low-density non-crystalline InGaZnO4 (mass density 5.53 g/cm³), In atom (neighbours O at 2.11, 2.14, 2.18 and 2.24 Å; H at 1.85 Å; nearest metal Zn at 2.82 Å; 1.85 Å from the defect) at an O vacancy holding one H (charge 0; as H on metal; the missing O was bonded to 2 In and 1 Ga; nearest metals In at 1.7 Å, In at 2.1 Å, Ga at 2.9 Å, Zn at 3.0 Å and Ga at 3.1 Å) by DFT-r2SCAN (remark: not checked against measurements; a learned potential made the glass; it may ionize in a larger cell; this method's Ga and In couplings were 30 to 70% too small in two measured radicals; the isotropic part lacks core polarization; this form is never the stable one in HSE06) → isotropic part of the ¹¹⁵In hyperfine tensor -4.4 MHz, A_min(¹¹⁵In) (hyperfine principal value of smallest magnitude) -30.3 MHz, principal value of A(¹¹⁵In) with the second-largest magnitude -38.7 MHz, largest-magnitude principal value of the ¹¹⁵In hyperfine tensor 55.9 MHz
amorphous mixed oxide of indium, gallium and zinc in the atomic proportions 2:1:1, In atom (neighbours O at 2.11, 2.11, 2.11, 2.16 and 2.17 Å; nearest metal In at 3.06 Å; 4.85 Å from the defect) at an O vacancy with one H 2.0 Å away (charge 0; as H on metal; the missing O was bonded to 2 In and 2 Zn; the metals nearest to the vacant site are In at 2.1 Å, In at 2.2 Å, Zn at 2.2 Å, Zn at 2.4 Å and Zn at 3.4 Å) by DFT-r2SCAN (remark: not checked against measurements; a learned potential made the glass; it may ionize in a larger cell; this method's Ga and In couplings were 30 to 70% too small in two measured radicals; the isotropic part lacks core polarization; this form is never the stable one in HSE06) → isotropic part of the ¹¹⁵In hyperfine tensor 116 MHz, A_min(¹¹⁵In) (hyperfine principal value of smallest magnitude) 114 MHz, principal value of A(¹¹⁵In) with the second-largest magnitude 115 MHz, largest-magnitude principal value of the ¹¹⁵In hyperfine tensor 119 MHz
amorphous mixed oxide of indium, gallium and zinc in the atomic proportions 3:2:1, In atom (neighbours O at 2.06, 2.17, 2.19, 2.26, 2.28 and 2.34 Å; nearest metal Zn at 3.19 Å; 4.65 Å from the defect) at an O vacancy with one H 3.3 Å away (charge 0; as H on metal; the missing O was bonded to 1 Ga and 3 Zn; the metals nearest to the vacant site are Ga at 1.7 Å, In at 1.9 Å, Zn at 2.2 Å, Ga at 3.3 Å and In at 3.8 Å) by HSE06 on r2SCAN geometries (remark: not checked against measurements; a learned potential made the glass; this method's Ga and In couplings were 30 to 70% too small in two measured radicals; the isotropic part lacks core polarization; this form is never the stable one in HSE06) → isotropic part of the ¹¹⁵In hyperfine tensor 42.7 MHz, A_min(¹¹⁵In) (hyperfine principal value of smallest magnitude) 40.1 MHz, principal value of A(¹¹⁵In) with the second-largest magnitude 40.3 MHz, largest-magnitude principal value of the ¹¹⁵In hyperfine tensor 47.7 MHz